Relaxed structures from a DFT study of Ga on Ti's site next to a vacancy of O in TiO2 (P42/mnm)

They can include metastable forms, forms that only their symmetry keeps from distorting, and reference structures, such as a clean host or a free molecule. Many lattices were held, and may come from another functional. Learned potentials proposed many of the starting structures, and made any amorphous part.

A supercell with the defect (1 Ga, 95 O and 47 Ti atoms, charge +1), relaxed in r2SCAN:
143
Lattice="0 9.1924 8.8595 9.1924 0 -8.8595 0 9.1924 -8.8595" pbc="T T T"
O 7.795 7.862 -14.784
O 8.296 5.512 -13.288
O 8.329 10.056 -13.29
Ti 6.965 11.436 -13.312
Ti 9.188 4.616 -11.814
O 7.793 7.8 -11.805
Ti 4.569 9.188 -11.815
O 6.009 10.581 -11.832
O 7.795 12.368 -11.825
Ti 9.163 13.784 -11.815
Ti 9.164 9.22 -11.695
O 8.281 5.487 -10.324
Ti 6.911 6.921 -10.33
O 5.488 8.296 -10.338
O 3.688 10.088 -10.344
O 8.282 10.092 -10.303
Ti 6.853 11.463 -10.337
O 5.503 12.874 -10.321
O 8.298 14.698 -10.343
O 5.969 6.008 -8.861
O 3.168 7.802 -8.868
O 7.789 7.793 -8.852
Ti 4.577 9.174 -8.86
O 5.989 10.589 -8.859
O 7.787 12.388 -8.867
Ti 9.168 13.763 -8.86
O 7.833 3.133 -8.808
Ti 6.692 2.504 -7.39
O 5.435 3.758 -7.388
O 3.662 5.529 -7.376
O 8.27 5.479 -7.385
Ti 2.276 6.917 -7.397
Ti 6.871 6.874 -7.378
O 5.479 8.293 -7.382
O 0.827 8.368 -7.374
O 3.683 10.087 -7.382
O 8.292 10.09 -7.38
Ti 2.262 11.459 -7.402
Ti 6.879 11.511 -7.38
O 5.496 12.891 -7.387
O 8.299 14.701 -7.385
Ti 6.919 16.112 -7.383
O 6.062 1.362 -5.961
O 7.83 3.128 -5.96
O 3.188 3.218 -5.909
Ti 4.521 4.626 -5.868
O 1.387 6.027 -5.895
O 5.967 5.999 -5.908
O 3.172 7.812 -5.899
O 7.784 7.788 -5.909
Ti 4.61 9.221 -5.909
Ti 9.161 9.164 -5.902
O 1.326 10.587 -5.925
O 5.998 10.596 -5.901
O 3.193 12.372 -5.904
O 7.796 12.394 -5.906
Ti 4.566 13.768 -5.903
O 6.014 15.191 -5.91
Ti 0.156 9.024 -5.721
O 5.502 3.689 -4.458
O 3.709 0.911 -4.445
O 0.898 3.709 -4.429
O 3.708 5.489 -4.399
O 8.271 5.474 -4.445
Ti 2.395 6.865 -4.413
Ti 6.86 6.878 -4.416
O 5.483 8.295 -4.429
O 3.683 10.092 -4.428
O 8.298 10.091 -4.443
Ti 2.278 11.499 -4.426
Ti 6.935 11.511 -4.428
O 0.886 12.88 -4.437
O 5.513 12.879 -4.439
O 3.715 14.672 -4.44
Ti 2.351 16.047 -4.436
Ti 6.855 16.074 -4.43
O 5.496 17.49 -4.437
O 0.941 8.253 -4.336
O 3.205 3.195 -2.951
O 7.788 7.796 -2.972
Ti 4.611 9.231 -2.955
O 3.194 12.387 -2.97
O 1.412 15.157 -2.988
O 5.998 15.187 -2.963
O 3.218 16.966 -2.978
Ti 4.667 4.525 -2.933
O 1.413 5.99 -2.947
O 5.997 5.988 -2.942
O 3.21 7.789 -2.938
O 1.393 10.589 -2.941
O 6.012 10.591 -2.944
O 7.804 12.382 -2.938
Ti 4.679 13.713 -2.943
O 0.951 17.422 -1.604
Ti 2.3 2.319 -1.464
O 0.897 3.704 -1.478
O 3.71 5.482 -1.477
Ti 2.311 6.865 -1.483
Ti 6.924 6.943 -1.466
O 0.897 8.291 -1.457
O 5.501 8.307 -1.478
O 3.715 10.113 -1.464
O 8.323 10.062 -1.471
Ti 6.999 11.379 -1.452
Ti 2.305 11.507 -1.472
O 0.894 12.894 -1.479
O 3.695 14.682 -1.518
Ti 2.265 16.055 -1.506
O 5.49 12.892 -1.446
Ti 4.518 13.869 -0.065
Ga 0.156 18.243 -0.139
O 1.355 1.396 0.007
O 3.187 3.187 0.001
Ti 0.009 4.594 0.001
Ti 4.6 4.642 0.015
O 1.401 5.993 0.005
O 6.008 6.009 -0.005
O 3.202 7.793 0.002
O 7.804 7.844 0.011
Ti 4.592 9.176 0
O 1.399 10.593 -0.001
O 3.182 12.414 0.004
O 1.385 15.208 -0.001
Ti 0.013 9.187 0.055
O 6.061 10.555 0.054
O 0.913 3.714 1.476
O 3.702 5.494 1.479
Ti 2.3 6.901 1.474
O 0.903 8.288 1.483
O 5.48 8.279 1.474
O 3.709 10.11 1.474
Ti 2.289 11.481 1.483
O 0.894 12.9 1.476
Ti 0.017 4.606 2.948
O 1.401 5.988 2.942
O 3.204 7.791 2.942
Ti 4.604 9.191 2.948
O 1.398 10.595 2.951
Ti 0.02 13.819 2.951
O 0.903 8.286 4.41
Ti 2.275 11.482 4.436
Ti 0.027 9.18 5.848
O 1.394 10.596 5.896
